First-principles data

Compound	Space group	Theory	Remark	Heat of formation [eV per atom]
hexagonal Cu2Rb2SeTe	P-6m2, No. 187	GGA-PBEsol	-	-0.57
cubic SrCaSi (strontium calcium silicide)	F-43m, No. 216	GGA-PBEsol	-	-0.40
NaLi2AlF6	R-3	r²SCAN	-	-3.43
BaCaZnTe3	Cmcm	r2SCAN+D3(BJ)	-	-1.51
monoclinic Pt2Zr2S2Te5Se	Cm, No. 8	r²SCAN	doubtful: it includes the strain energy of another functional's geometry	-0.76
HfVSn	I4/mmm	r2SCAN+SOC	-	-0.23
cubic ZrAuIn intermetallic	F-43m, No. 216	HSE	doubtful: it includes the strain energy of another functional's geometry	-0.57
InGa2Sb3	Cmc21	GGA-PBEsol	-	-0.09
Ga2Si2O7	Fd-3m	DFT-LDA	-	-2.60
hexagonal Rb2CdZnAs2 (rubidium cadmium zinc arsenide)	P-6m2, No. 187	GGA-PBEsol	-	-0.37
tetragonal TiWSi (titanium tungsten silicide)	P4/nmm, No. 129	r²SCAN	-	-0.43
orthorhombic PbPtSeTe	Amm2, No. 38	r2SCAN+rVV10	-	-0.22
tetragonal NbVCo2Sb2 (niobium vanadium cobalt antimonide)	P-4m2, No. 115	GGA-PBEsol	-	-0.25
hexagonal La2InCuSi2 (lanthanum indium copper silicide)	P-6m2, No. 187	MS-PBEl	-	-0.52
hexagonal Zr3Rh2PdAl3 intermetallic	P-62m, No. 189	HSE	-	-1.01
tetragonal Ti2NiSi (titanium nickel silicide)	P4/mmm, No. 123	RPA@r2SCAN	-	-0.46